Simulation summary

Task: estimate the r2SCAN+rVV10 result for a slab model of the antipolar orthorhombic Pbca HfO2 (100) surface (free-standing, 6 cation layers) (orientation given for a 10.0 × 5.2 × 5.0 Å bulk cell, each surface carrying 2 adsorbed H2O per 26 Å²) (remark: not checked against measurements).
Answer: distance between cation planes 1 and 2, counting inward from the surface (average of top and bottom faces) 2.298 Å, distance between cation planes 2 and 3, counting inward from the surface (average of top and bottom faces) 2.686 Å and distance between cation planes 3 and 4, counting inward from the surface (average of top and bottom faces) 2.302 Å